Compound; Space group; System; Theory; Remark; Result
amorphous phase of InGaZnO4 (3 K/ps quench); -; "O atom (of a hydroxyl; neighbours Zn at 1.97 Å (which has 4 O), Zn at 2.05 Å (4 O), In at 2.22 Å (5 O); H at 0.984 Å; 0.98 Å from the defect) at an O vacancy holding two H (charge +2; as one H on metal and a hydroxyl; the missing O was bonded to 3 Ga; nearest metals Ga at 1.6 Å, Ga at 2.1 Å, Ga at 2.7 Å, Ga at 2.9 Å and In at 3.4 Å)"; r²SCAN ΔSCF; "a learned potential made the glass; includes a lasting rearrangement of the glass; without the cell's charged background, about 0.2 eV higher per unit of positive charge"; O 1s core-level binding energy shift relative to the O average in the defect-free film 1.27 eV
Si(100)-(2×1), with one F on each dimer atom; -; "O atom (in C5H13AlO; bonded to C and Al, and to Si of the surface) of reacted AlMe2(OiPr) (turned into C5H13AlFO (with F from the slab, on Si)), coverage 0.85 per nm²"; r²SCAN ΔSCF on r²SCAN+rVV10 geometries; "not checked against measurements; other products may be lower"; "O 1s core-electron binding energy shift (ΔCEBE) from O bonded to both C and Al in an isolated (CH3)2AlOCH(CH3)2 molecule 1.86 eV; initial-state part of the O 1s shift (relative to O bonded to C and Al in gaseous AlMe2(OiPr)) 3.74 eV; final-state (screening) part of the O 1s shift (relative to O bonded to C and Al in gaseous AlMe2(OiPr)) -1.88 eV"
indium gallium oxide (amorphous, 2 In per 1 Ga); -; "O atom (neighbours Ga at 1.87 Å (which has 5 O), Ga at 1.99 Å (5 O), In at 2.08 Å (6 O); 2.54 Å from the defect) at interstitial H (charge -1; as H on metal; nearest metals In at 1.9 Å, In at 1.9 Å, Ga at 2.5 Å, Ga at 2.6 Å and In at 3.2 Å)"; HSE06 ΔSCF on r²SCAN geometries; "not checked against measurements; a learned potential made the glass; usually not the lowest form at this charge; includes a lasting rearrangement of the glass; without the cell's charged background, about 0.2 eV higher per unit of positive charge"; O 1s core-level binding energy shift relative to the O average in the defect-free film -0.52 eV
indium gallium oxide (amorphous, 1 In per 5 Ga); -; "O atom (neighbours Ga at 1.83 Å (which has 4 O), Ga at 1.90 Å (4 O), Ga at 2.05 Å (4 O); 2.29 Å from the defect) at an O vacancy holding one H (charge -1; as H on metal; the missing O was bonded to 3 Ga; nearest metals Ga at 1.8 Å, Ga at 1.9 Å, Ga at 2.2 Å, Ga at 3.3 Å and Ga at 3.9 Å)"; LAK ΔSCF on r²SCAN geometries; "not checked against measurements; a learned potential made the glass; metals trap two of the electrons, and in HSE06 such forms are almost never as stable as charge +1; without the cell's charged background, about 0.2 eV higher per unit of positive charge"; O 1s core-level binding energy shift relative to the O average in the defect-free film 0.16 eV
clean C54-TiSi2(001); -; O atom (bonded to H and C, and to Ti of the surface) of intact adsorbed EtCOOH, θ = 0.64 nm⁻²; RPBE ΔSCF on r²SCAN+rVV10 geometries; "not checked against measurements; the thin slab distorts; the surface is metastable, as it has a lower form; a bond of the surface opens"; core-level O 1s binding-energy shift (relative to O bonded to H and C in gaseous EtCOOH, after adding the adsorbate-free surface's work function) -2.47 eV
m-HfO2; -; nickel in an interstitial position (Ni_{i}), charge 0, atom: O with 1 Ni at 1.87 Å and 3 Hf at 2.09 to 2.21 Å, 1.9 Å from the defect; HSE06 ΔSCF on r²SCAN geometries; such values missed their lab check; "O 1s binding energy shift with respect to the corresponding site in the pristine bulk 0.73 eV; O 1s core-level shift with respect to the site-averaged pristine bulk value 0.47 eV"
hexagonal La2O3; P-3m1; Sn on La's site, charge +1, on the O site with 4 La at 2.37 to 2.45 Å, atom: O with 1 Sn at 2.19 Å and 4 La at 2.61 to 2.86 Å, 2.2 Å from the defect; HSE06 ΔSCF on r²SCAN geometries; such values missed their lab check; "O 1s binding energy shift with respect to the corresponding site in the pristine bulk 0.54 eV; O 1s core-level shift with respect to the site-averaged pristine bulk value 0.28 eV"
dried a-SiO2 with strained, exposed Si atoms and 1.4 free OH groups per nm²; -; O atom (bonded to C, and to Si of the surface) of intact adsorbed MeCHO, θ = 0.69 nm⁻²; r²SCAN ΔSCF on r²SCAN+rVV10 geometries; "not checked against measurements; one small patch, and a learned potential made the glass; the surface is metastable, as it has a lower form; at best metastable, as a reacted form is lower; less sure, as electrons probably drifted into a level that the hole pulls down"; "core-level O 1s binding-energy shift (relative to O bonded to C in gaseous MeCHO) 2.19 eV; final-state (screening) part of the O 1s shift (relative to O bonded to C in gaseous MeCHO) -1.29 eV"
beta-Ga2O3; C2/m; interstitial H next to interstitial H, charge 0, atom: O with 3 Ga at 1.83 to 1.94 Å, 1.9 Å from the defect; r²SCAN ΔSCF; such values missed their lab check; "O 1s binding energy shift with respect to the corresponding site in the pristine bulk -0.12 eV; O 1s core-level shift with respect to the site-averaged pristine bulk value -0.35 eV; initial-state O 1s binding-energy shift with respect to the corresponding site in the pristine crystal -0.13 eV; final-state term of the O 1s CLS (referenced to the equivalent site in the defect-free bulk) 0.01 eV"
amorphous HfO2/amorphous In3GaZn2O8 heterostructure; -; "O atom (bonded to 1 Ga at 1.91 Å, 1 In at 2.16 Å and 1 Hf at 2.27 Å; 2.9 Å from the defect's centre; 2.1 Å into the amorphous In3GaZn2O8 from the interface) at N on O's site with added H (charge 0; 2.4 Å into the amorphous In3GaZn2O8 from the interface) in a stack"; PBEsol ΔSCF on HSE06 geometries; "atoms' shifts narrowly missed their lab check; one small model of the interface; a lower structure may be missing"; "change in the same atom's O 1s binding energy on introducing the defect 0.04 eV; initial-state contribution to the O 1s core-level shift relative to the same atom without the defect 0.08 eV; screening part of the defect-induced O 1s core-level shift (same atom, with vs. without the defect) -0.04 eV"
α-Al2O3; No. 167; oxygen divacancy (V_{O}–V_{O}), charge -2, atom: O with 3 Al at 1.79 to 1.85 Å, 2.5 Å from the defect; r²SCAN ΔSCF; such values missed their lab check; "O 1s XPS chemical shift relative to the defect-free host -1.50 eV; O 1s BE shift due to initial-state effects, relative to the perfect lattice -1.41 eV; ΔE_B(O 1s) due to final-state effects (vs. the pristine host) -0.09 eV"
indium gallium oxide (amorphous, 1 In per 1 Ga); -; "O atom (of a hydroxyl; neighbours In at 2.17 Å (which has 6 O), In at 2.29 Å (7 O), In at 2.31 Å (5 O); H at 0.979 Å; 0.98 Å from the defect) at interstitial H (charge -1; as a hydroxyl; nearest metals In at 2.4 Å, Ga at 2.5 Å, In at 2.5 Å, In at 2.7 Å and Ga at 3.0 Å)"; r²SCAN ΔSCF; "a learned potential made the glass; metals trap two of the electrons, and in HSE06 such forms are almost never as stable as charge +1; includes a lasting rearrangement of the glass; without the cell's charged background, about 0.2 eV higher per unit of positive charge"; O 1s core-level binding energy shift relative to the O average in the defect-free film 0.41 eV